{"compound": "Cs2CoPdO4", "space_group": "C2/m", "method": "HSE06", "calculated minimum direct band gap [eV]": 2.32}
{"compound": "Rb10 S1 Se4", "space_group": "No. 87", "method": "HSE06", "calculated minimum direct band gap [eV]": 2.80, "calculated fundamental gap including spin–orbit effects [eV]": 2.70}
{"compound": "Gd7 O26 Ti8", "space_group": "No. 1", "method": "HSE06", "calculated minimum direct band gap [eV]": 2.09}
{"compound": "Ag1 F5 Li1 Rh1", "space_group": "No. 15", "method": "HSE06", "calculated minimum direct band gap [eV]": 3.59, "calculated fundamental gap including spin–orbit effects [eV]": 3.52}
{"compound": "beta-CrAsO4", "method": "GW (G0W0 from r²SCAN)", "calculated minimum direct band gap [eV]": 3.68, "calculated fundamental gap including spin–orbit effects [eV]": 3.65, "absolute energy difference between the majority- and minority-spin VBMs [eV]": 1.68, "separation of the spin-resolved conduction band edges E_c↑ and E_c↓ [eV]": 0.56, "Z(VBM)": 0.72, "QP renormalization factor Z_CBM": 0.73}
{"compound": "C20H18I4N4O2", "space_group": "P-1", "method": "HSE06", "calculated minimum direct band gap [eV]": 0.83, "calculated fundamental gap including spin–orbit effects [eV]": 0.82, "calculated minimum direct band gap with spin-orbit coupling [eV]": 0.82}
{"compound": "Ba1 Br4 Hg1", "space_group": "No. 88", "method": "HSE06", "calculated minimum direct band gap [eV]": 3.49, "calculated fundamental gap including spin–orbit effects [eV]": 3.33, "calculated minimum direct band gap with spin-orbit coupling [eV]": 3.33}
{"compound": "PtSeS", "space_group": "R-3m", "method": "HSE06", "calculated minimum direct band gap [eV]": 1.53, "calculated fundamental gap including spin–orbit effects [eV]": 1.16, "calculated minimum direct band gap with spin-orbit coupling [eV]": 1.55}